1. Ca5Te4S [Immm, No. 71]: r²SCAN + spin-orbit coupling undoped conductivity over relaxation time (a, 900 K) 0.00031 ×10¹⁸ per Ω m s, undoped conductivity over relaxation time (b, 900 K) 0.00025 ×10¹⁸ per Ω m s, undoped conductivity over relaxation time (c, 900 K) 0.00016 ×10¹⁸ per Ω m s
2. Cd2OTe [I-42d]: HSE06 + spin-orbit coupling undoped conductivity over relaxation time (a, 300 K) 0.00088 ×10¹⁸ per Ω m s, undoped conductivity over relaxation time (a, 600 K) 0.13 ×10¹⁸ per Ω m s, undoped conductivity over relaxation time (a, 900 K) 0.82 ×10¹⁸ per Ω m s, undoped conductivity over relaxation time (c, 300 K) 0.0013 ×10¹⁸ per Ω m s, undoped conductivity over relaxation time (c, 600 K) 0.18 ×10¹⁸ per Ω m s, undoped conductivity over relaxation time (c, 900 K) 1.1 ×10¹⁸ per Ω m s